Calculated properties

According to HSE06, SnPtS4 (C2/m) has a calculated direct band gap of 2.072 eV.
According to PBE, RbLaCl4 (R-3m) has a calculated direct band gap of 4.038 eV.